Compound & Symmetry & Case & Functional & Mean transverse strain [%] \\
\hline
EuAgTeF & P4/nmm & -1.5% uniaxial strain along [110] & PBEsol & 0.569 \\
NaCdF3 & R3c & +1% uniaxial strain along [11-20] & HSE06 & -0.368 \\
Hg2Mg3SSe4 & R3m & +0.8% uniaxial strain along [0001] & HSE06 & -0.214 \\
Ti6O & P-31m, #162 & under uniaxial strain of +2% in the [0001] direction & r2SCAN & -0.431 \\
tetragonal SnSrO3 & - & under uniaxial strain of -2.4% in the [110] direction & HSE06 & 0.584 \\
ordered BaZn3.5Cd0.5 & P-4m2, #115 & under uniaxial strain of +2% in the [110] direction & r2SCAN & -0.970 \\
ZrNbO4 & R-3m & -1% uniaxial strain along [0001] & r2SCAN & 0.411 \\
NiCo3 & I4/mmm, #139 & under uniaxial strain of +2% in the [110] direction & r2SCAN & -0.569 \\
Pd6Se & R-3m & +1% uniaxial strain along [1-100] & r2SCAN & -0.482 \\
ordered In0.625Ga0.375Se & P3m1, #156 & under uniaxial strain of +1% in the [11-20] direction & r2SCAN+D3(BJ) & -0.264 \\
PdCr2Te6 & P-31m, #162 & under uniaxial strain of -0.5% in the [11-20] direction & rev-vdW-DF2 & 0.191 \\
VTiCSi & P-3m1, #164 & under uniaxial strain of -2.4% in the [0001] direction & r2SCAN & 0.752 \\